Simulation summary

Compound	Symmetry	System	Method	Remark	Result
SiC	P63mc	P on C's site at the triple Shockley stacking fault (5,3) on (0001), 4H polytype, Zhdanov numbers counted towards the Si face, charge +1	PBEsol on rescaled r2SCAN geometries (VASP)	not checked against measurements; uncertain by about 0.01 eV from the potential step across the fault	energy change on moving the guest from a bulk cubic site on its lower-energy side of the polar fault to the site nearest the fault plane (negative if bound) 0.224 eV; energy change on moving the guest from a bulk cubic site on its lower-energy side of the polar fault to the lowest-energy site near the fault (negative if bound) 0.107 eV
Rh	Fm-3m, no. 225	Zr substituting for Rh at the unstable stacking fault for 1/6[11-2] slip on (111)	r²SCAN	not checked against measurements	ΔE_seg (site adjacent to the fault plane, nearest position, negative = segregation favored) -0.142 eV; segregation energy at the lowest-energy site near the fault (negative = bound) -0.157 eV; Δγ per 1% of sites (dilute random solution estimate) -14.0 mJ/m²
W	Im-3m, no. 229	P substituting for W at the unstable stacking fault for 1/2[11-1] slip on (112)	RPBE on r2SCAN geometries	not checked against measurements	ΔE_seg (site adjacent to the fault plane, nearest position, negative = segregation favored) -1.659 eV
Mo	Im-3m, no. 229	Se solute atom at an Mo lattice site, coherent TB on (112),	PBEsol on r2SCAN geometries	not checked against measurements	ΔE_seg (site adjacent to the fault plane, nearest position, negative = segregation favored) -0.221 eV; segregation energy at the lowest-energy site near the fault (negative = bound) -0.427 eV
Cu	Fm-3m, no. 225	S solute atom at an Cu lattice site, coherent TB on (111),	PBEsol on r2SCAN geometries	not checked against measurements	ΔE_seg (site adjacent to the fault plane, nearest position, negative = segregation favored) -0.072 eV
Pt_Si defect 0.6 Å beneath the Co/Si-terminated (100) surface of CoSi	-	-	RPBE on rescaled rev-vdW-DF2 geometries	the same calculation in rev-vdW-DF2 missed its lab check on pure metals	E_segr from a like site at 4.4 Å depth to this site (negative if exothermic) -0.67 eV
Ru	Fm-3m, no. 225	Re solute atom at an Ru lattice site, coherent TB on (111),	r²SCAN	not checked against measurements	ΔE_seg (site adjacent to the fault plane, nearest position, negative = segregation favored) -0.087 eV
OZn	P6_3mc, no. 186	substitutional P solute on the O site at the (0001) deformation fault (I2), charge state -1	HSE06 on r2SCAN geometries	not checked against measurements	dopant segregation energy at the site closest to the fault plane, taken from the side of the polar fault with the lower dopant energy, negative values meaning segregation is favored -0.060 eV
GaN	P6_3mc, no. 186	substitutional Si solute on the Ga site at the (0001) deformation fault (I2), charge state +1	HSE06 on r2SCAN geometries	not checked against measurements	dopant segregation energy at the site closest to the fault plane, taken from the side of the polar fault with the lower dopant energy, negative values meaning segregation is favored 0.094 eV; dopant segregation energy at the most favorable site near the fault, taken from the side of the polar fault with the lower dopant energy, negative values meaning segregation is favored -0.005 eV
Al	Fm-3m, no. 225	Pd substituting for Al at the unstable stacking fault for 1/6[11-2] slip on (111)	RPBE on r2SCAN geometries	not checked against measurements	ΔE_seg (site adjacent to the fault plane, nearest position, negative = segregation favored) 0.023 eV; segregation energy at the lowest-energy site near the fault (negative = bound) -0.034 eV
GaP	F-43m, no. 216	Sn_Ga at the ISF on the (111) plane, charge state +1	PBEsol on rescaled r2SCAN geometries (VASP)	not checked against measurements; uncertain by about 0.005 eV from the potential step across the fault	dopant segregation energy at the site closest to the fault plane, taken from the side of the polar fault with the lower dopant energy, negative values meaning segregation is favored -0.031 eV
AsIn	F-43m, no. 216	Tl solute atom at an In lattice site, coherent TB on (111),, rotational twin, charge state 0	HSE06 on r2SCAN geometries	not checked against measurements	ΔE_seg (site adjacent to the fault plane, nearest position, negative = segregation favored) -0.002 eV
Ta	Im-3m, no. 229	Fe solute atom at an Ta lattice site, coherent TB on (112),, after in-plane rigid-body translation from the ideal configuration	r²SCAN	not checked against measurements	ΔE_seg (site adjacent to the fault plane, nearest position, negative = segregation favored) 0.088 eV; segregation energy at the lowest-energy site near the fault (negative = bound) -0.023 eV
InP	F-43m, no. 216	substitutional Zr on the In sublattice at an anti-phase boundary on (110), after a lateral shift from the ideal structure, charge state +1	r²SCAN	not checked against measurements; the reference site may not be converged	ΔE_seg (site adjacent to the fault plane, nearest position, negative = segregation favored) 0.861 eV; segregation energy at the lowest-energy site near the fault (negative = bound) -0.025 eV
Pt	Fm-3m, no. 225	Au solute atom at an Pt lattice site, coherent TB on (111),	RPBE on r2SCAN geometries	not checked against measurements	ΔE_seg (site adjacent to the fault plane, nearest position, negative = segregation favored) -0.029 eV; segregation energy at the lowest-energy site near the fault (negative = bound) -0.028 eV
Si	Fd-3m, no. 227	Ti_Si at the ISF on the (111) plane, charge state 0	r2SCAN (VASP)	not checked against measurements	ΔE_seg (site adjacent to the fault plane, nearest position, negative = segregation favored) -0.095 eV; Δγ per 1% of sites (dilute random solution estimate) -2.4 mJ/m²